Formula, System, Functional, Effective coordination number of Ho, Mean bond length of Ho [Å], Effective coordination number of Hf, Mean bond length of Hf [Å], Effective coordination number of Zr, Mean bond length of Zr [Å]
"Ho:Hf₀.₅Zr₀.₅O₂ in the antipolar Pbca phase, 6.25 cation% Ho, with compensating V_O on 1.56% of O sites", "zero external stress, random alloy modelled by one Hf₁₅Zr₁₅Ho₂O₆₃ SQS", r2SCAN+rVV10, 6.4, 2.257, 6.8, 2.133, 6.7, 2.146